{"compound": "Mo2N", "space_group": "I41/amd", "method": "PBEsol", "density of states within about 0.2 eV of the Fermi level [states/eV per atom]": 0.693}
{"compound": "wurtzite BN", "system": "biaxial ε∥ = -2.25%, (0001) plane", "method": "PW91", "lowest optical phonon at the zone centre (negative if imaginary) [cm⁻¹]": 492.8}
{"compound": "Pd4Se", "space_group": "P-421c, #114", "system": "biaxial ε∥ = -1%, (001) plane", "measured": "unstrained Pd4Se (P-421c): density = 10.74 g/cm³ (pycnometry); unstrained Pd4Se (tetragonal, P-421c): a = 5.232, c = 5.647 Å", "method": "r2SCAN", "lattice constant a [Å]": 5.225, "lattice constant c [Å]": 5.783, "density [g/cm³]": 10.62, "mean distance to the nearest neighbour [Å]": 2.458, "shortest distance from Pd to its first shell of neighbours [Å]": 2.458, "longest distance from Pd to its first shell of neighbours [Å]": 3.098}
{"compound": "Ge2SbS2I3", "space_group": "Cmcm", "method": "PBEsol", "mean electron effective mass [electron masses]": 0.21}
{"compound": "Sc4Ir7Co", "space_group": "C2/m", "system": "+2.4% uniaxial strain along [001], other dimensions held", "method": "PBE", "remark": "doubtful: it includes the strain energy of another functional's geometry", "energy relative to the unstrained cell [meV/atom]": -5.387}
{"compound": "Cd2MnSiO6", "space_group": "Fm-3m, #225", "method": "LDA", "remark": "not the ground state", "net magnetic moment [μB per atom]": 0.30}
{"compound": "Ca2TiSnO6", "space_group": "P4mm, #99", "system": "at the lattice parameters of Pb2TiSnO6", "method": "WC", "remark": "doubtful", "hole mass (harmonic mean over directions) [m_e]": 1.609}
{"compound": "RbAgO", "space_group": "I4/mmm, #139", "system": "biaxial ε∥ = -0.5%, (001) plane", "method": "revPBE+D3(BJ)", "theoretical band gap [eV]": 1.61}
{"compound": "clinopyroxene CaFeSi2O6", "system": "FM state", "method": "r2SCAN", "theoretical band gap [eV]": 0.56}
{"compound": "Eu4Ti3O10", "space_group": "I4/mmm, #139", "method": "PBE+U", "largest spin moment on one atom [μB]": 6.700}
{"compound": "RbKS3", "space_group": "Cmc21, #36", "system": "uniaxial strain ∥ [001]: +3%", "method": "LDA", "energy relative to the unstrained cell [meV/atom]": 1.581, "uniaxial stress, positive in tension [GPa]": 0.629}
{"compound": "SnSiSb2", "space_group": "R3m, #160", "method": "LDA", "density of states within about 0.2 eV of the Fermi level [states/eV per atom]": 0.200, "mean Fermi velocity [10⁵ m/s]": 4.543, "elastic constant C11 [GPa]": 58.71, "elastic constant C12 [GPa]": 13.27, "elastic constant C13 [GPa]": 3.72, "elastic constant C33 [GPa]": 21.29}